Calculated properties

InGaZnO₄ in the amorphous phase, O atom (bonded to 1 In and 2 Ga; 2.76 Å from the defect) at interstitial H (charge -1; as H on metal; nearest metals Zn at 1.7 Å, Ga at 1.9 Å, In at 3.0 Å, In at 3.3 Å and Zn at 3.4 Å)
functional: r2SCAN
remark: such values missed their lab check; a learned potential made the glass; usually not the lowest form at this charge
¹⁷O quadrupolar coupling constant C_Q: 5.87 MHz
EFG asymmetry parameter η: 0.30